Simulation summary

We ran PBE+D3(BJ) on a 2D sheet of tetragonal bismuth chloride oxide (1 layer) and found that its electron affinity is 4.65 eV. We ran HSE06@PBE on a sheet of WMoS2Se2 in Pm (1 layer) (remark: doubtful) and found that its electron affinity is 3.10 eV.